r²SCAN+rVV10 gives WTa₃Te₈ (#187) a mean atomic volume of 27 A^3/atom.
LDA predicts that K₂PdHg₂Cl₈ (#12) (biaxial ε∥ = +3%, (100) plane) (remark: doubtful: it relaxed to a cell whose proportions differ from the given one's by over 8%) has an average electron effective mass of 2.06 m0.